DFT results

r2SCAN+rVV10 predicts that WTi3 (space group Cmcm) has a volume of 16.4 Å³ per atom.
DFT (PBEsol) predicts that TaCrF6 (space group Fm-3m) has a volume of 17.4 Å³ per atom.